DFT results

[r2SCAN] Pt in Fm3̄m, H–vacancy complex, H coordination: 3 Pt, incl. E_f(vacancy), H source: H₂ gas (remark: not checked against measurements; run without spin, though r2SCAN would give the crystal moments): heat of solution without zero-point correction = 0.57 eV, dissolution energy including zero-point vibrational energy = 0.61 eV
[r2SCAN on rescaled RPBE geometries] Co in Fm-3m, O trapped at a vacancy, ferromagnetic, O next to 5 Co, including the vacancy's formation, O taken from H2O with release of H2 (remark: not checked against measurements; this functional tends to overestimate metals' moments): heat of solution without zero-point correction = 2.85 eV, solution energy including RPBE zero-point energy = 2.62 eV
[DD-PBE0 on r2SCAN geometries] Sb interstitial in a-Al₂O₃, charge state q = -1, electron chemical potential at midgap, average over the cells' most stable sites (remark: not checked against measurements; a learned potential made the glass): solution energy relative to a free Sb atom = 2.07 eV
[rev-vdW-DF2 on r2SCAN+rVV10 geometries] amorphous Si3N4, one N2 molecule, at one cell's lowest site, centred 2.63 Å from the nearest atom of the undisturbed glass, closest contact N to N 2.55 Å (remark: not checked against measurements; a learned potential made the glass; for the intact gas, which may also react with the glass): binding energy of the dissolved species in the host (free gas as zero, negative if bound) = 1.06 eV
[RPBE on r2SCAN geometries] TaSi₂ in P6₂22, cobalt replacing silicon (remark: not checked against measurements): heat of solution of cobalt (references: bulk Co and bulk Si) = 0.81 eV
[r2SCAN on r2SCAN+rVV10 geometries] AlN glass, one Ar atom, deepest energy well in a single cell, centered 1.99 Å from the closest atom of the undisturbed matrix, with a closest contact of 2.60 Å between Ar and N (remark: not checked against measurements; a learned potential made the glass; bonds of the glass change): binding energy of the dissolved species in the host (free gas as zero, negative if bound) = 2.51 eV
[PBE0-D3(BJ) on r2SCAN+rVV10 geometries] Ta₂O₅ glass, one H2 molecule, deepest energy well in a single cell, centered 2.5 Å from the closest atom of the undisturbed matrix, with a closest contact of 2.18 Å between H and O (remark: not checked against measurements; a learned potential made the glass): binding energy of the dissolved species in the host (free gas as zero, negative if bound) = -0.09 eV
[rev-vdW-DF2 on r2SCAN+rVV10 geometries] hydrogen-free a-SiOC containing 9 at.% carbon (Si₄₂C₁₀O₆₄ cell), one triplet O2 molecule, most stable site in a single supercell, center 3.08 Å from the nearest unperturbed host atom, shortest guest–host distance d(O–O) = 3.04 Å (remark: not checked against measurements; the glass is a bond-switching model; the search can miss sites where the gas takes an electron or reacts): binding energy of the dissolved species in the host (free gas as zero, negative if bound) = -0.26 eV
[r2SCAN+rVV10 on r2SCAN geometries] an extra Al atom in amorphous Y2O3, charge +1, Fermi level at mid-gap, mean over cells' lowest sites (remark: not checked against measurements; a learned potential made the glass; charge or spin leaves the guest in some cells; the glass settled further in some cells): solution energy with respect to elemental bulk Al = -1.10 eV, solution energy relative to a free Al atom = -4.84 eV
[r2SCAN] IrO2 in P42/mnm, Ru on Ir's site (remark: not checked against measurements): heat of solution of ruthenium (references: bulk Ru and bulk Ir) = -0.83 eV
[PBEsol on r2SCAN geometries] Mo interstitial in a-Nb₂O₅, charge state q = +5, electron chemical potential at midgap, average over the cells' most stable sites (remark: not checked against measurements; a learned potential made the glass): solution energy with respect to elemental bulk Mo = -4.10 eV, solution energy relative to a free Mo atom = -11.22 eV
[RPBE on rescaled r2SCAN geometries] Cu in Fm3̄m, P–vacancy complex, P neighboring 12 Cu, incl. vacancy formation, μ_P from PH₃ with H₂ as product (remark: not checked against measurements): heat of solution without zero-point correction = 0.39 eV, ZPE-corrected solution energy (ZPE from r2SCAN) = 0.20 eV
[HSE06 on r2SCAN geometries] an extra Li atom in amorphous SiBCN with 8% H, charge +1, Fermi level at mid-gap, mean over cells' lowest sites (remark: not checked against measurements; the glass is a bond-switching model; the guest binds to a flaw of the glass in some cells; the glass settled further in some cells): solution energy relative to a free Li atom = -3.18 eV
[RPBE on rescaled r2SCAN geometries] Ni₃Al in Pm3̄m, B bound to the Al vacancy, 8-fold Ni-coordinated B, relative to the defect-free host, chemical potentials of α-rhombohedral B and pure Al (remark: not checked against measurements; run without spin, though r2SCAN would give the crystal moments): heat of solution without zero-point correction = 2.41 eV
[PBEsol on r2SCAN geometries] TaC in Fm3̄m, interstitial zinc (remark: not checked against measurements): Zn defect formation energy (reference: elemental bulk Zn) = 8.14 eV
[PBEsol on r2SCAN geometries] one In atom incorporated in the a-SiC:H network with 42% H, charge state q = +1, electron chemical potential at midgap, average over the cells' most stable sites (remark: not checked against measurements; the glass is a bond-switching model): solution energy with respect to elemental bulk In = 1.92 eV, solution energy relative to a free In atom = -0.80 eV
[r2SCAN+rVV10] a-SiO₂ (normal density, bond-switching model), one N2 molecule, deepest energy well in a single cell, centered 3.06 Å from the closest atom of the undisturbed matrix, with a closest contact of 2.94 Å between N and O (remark: not checked against measurements; the glass is a bond-switching model): binding energy of the dissolved species in the host (free gas as zero, negative if bound) = -0.29 eV, zero-point energy correction to the solution energy = 0.03 eV
[RPBE on rescaled r2SCAN geometries] Ni₂Al₃ in P3̄m1, C bound to the Al vacancy, the lowest of the inequivalent Al sites, C next to 4 Ni and 1 Al, including the vacancy's formation, C taken from diamond, removed Al referred to the pure element (remark: not checked against measurements): heat of solution without zero-point correction = 4.23 eV
[HSE06 on r2SCAN geometries] Al interstitial in a-Si₄O₅N₂, charge state q = +1, electron chemical potential at midgap, average over the cells' most stable sites (remark: not checked against measurements; a learned potential made the glass): solution energy relative to a free Al atom = -3.42 eV
[r2SCAN on r2SCAN+rVV10 geometries] low-k organosilicate glass (SiCOH) with a 1:3 CH3:Si ratio (Si₃₀C₁₀O₅₅H₃₀ supercell), one He atom, deepest energy well in a single cell, centered 2.98 Å from the closest atom of the undisturbed matrix, with a closest contact of 2.99 Å between He and O (remark: not checked against measurements; the glass is a bond-switching model): binding energy of the dissolved species in the host (free gas as zero, negative if bound) = 0.00 eV
[PBEsol on rescaled r2SCAN geometries] RuAl in Pm-3m, F trapped at a vacancy of Al, F next to 2 Al and 2 Ru, one Ru atom moved from its own site to a site of Al, including the vacancy's formation, F taken from F2 gas, removed Al referred to the pure element (remark: not checked against measurements): heat of solution without zero-point correction = 1.81 eV, ZPE-corrected solution energy (ZPE from r2SCAN) = 1.81 eV
[r2SCAN] TiC in Fm3̄m, silver replacing carbon (remark: not checked against measurements): Ag impurity formation energy, referenced to bulk Ag and diamond = 5.23 eV
[r2SCAN+rVV10 on rescaled r2SCAN geometries] TiAl₃ in I4/mmm, F bound to the Al vacancy, symmetry-distinct Al site of lowest energy, 2 F–Ti and 2 F–Al contacts, vacancy creation included, F via conversion of HF to H₂, elemental Al reservoir (remark: not checked against measurements): heat of solution without zero-point correction = 2.10 eV, ZPE-corrected solution energy (ZPE from r2SCAN) = 2.03 eV
[r2SCAN+rVV10 on rescaled r2SCAN geometries] RuSi in Pm-3m, interstitial C, most stable site, C next to 2 Si and 4 Ru, C taken from diamond (remark: not checked against measurements): heat of solution without zero-point correction = 3.58 eV
[r2SCAN+rVV10] Si₄O₅N₂ glass, one Xe atom, deepest energy well in a single cell, centered 2.83 Å from the closest atom of the undisturbed matrix, with a closest contact of 3.00 Å between Xe and O (remark: not checked against measurements; a learned potential made the glass): binding energy of the dissolved species in the host (free gas as zero, negative if bound) = 0.38 eV, zero-point energy correction to the solution energy = 0.01 eV
[r2SCAN] W in Im3̄m, sodium at a substitutional site (remark: not checked against measurements): Na defect formation energy (reference: elemental bulk Na) = 3.81 eV
[r2SCAN on r2SCAN+rVV10 geometries] amorphous GeS2, one H2 molecule, at one cell's lowest site, centred 3.36 Å from the nearest atom of the undisturbed glass, closest contact H to S 3.13 Å (remark: not checked against measurements; a learned potential made the glass): binding energy of the dissolved species in the host (free gas as zero, negative if bound) = -0.02 eV
[r2SCAN] ZrN in Fm-3m, Zn on Zr's site, rich limits set by the pure elements or spontaneous vacancies, ignoring other compounds (remark: not checked against measurements): solution energy of Zn under Zr-rich conditions, relative to bulk Zn = 3.29 eV, solution energy of Zn under N-rich conditions, relative to bulk Zn = 1.08 eV
[PBE0-D3(BJ) on r2SCAN+rVV10 geometries] a-SiN:H with 20 at.% H (Si₄₄N₆₂H₂₆ model), one He atom, deepest energy well in a single cell, centered 2.11 Å from the closest atom of the undisturbed matrix, with a closest contact of 2.13 Å between He and H (remark: not checked against measurements; the glass is a bond-switching model): binding energy of the dissolved species in the host (free gas as zero, negative if bound) = 0.03 eV
[PBEsol on r2SCAN geometries] NiSi in Pnma, gallium replacing silicon (remark: not checked against measurements): heat of solution of gallium (references: bulk Ga and bulk Si) = 0.33 eV
[r2SCAN] Pd2Si in P-62m, N trapped at a vacancy of Pd, the lowest of the inequivalent Pd sites, N next to 2 Si, including the vacancy's formation, N taken from N2 gas, removed Pd referred to the pure element (remark: not checked against measurements): heat of solution without zero-point correction = 2.92 eV, dissolution energy including zero-point vibrational energy = 2.92 eV
[RPBE on r2SCAN geometries] WSi2 in I4/mmm, Ru on Si's site (remark: not checked against measurements; may not be converged with the cell's size): heat of solution of ruthenium (references: bulk Ru and bulk Si) = 2.82 eV